First-principles data

DFT (r2SCAN) gives Sr$_2$Ca$_2$P$_2$S (I4/mmm) a m$_e$* of 0.37 m_0.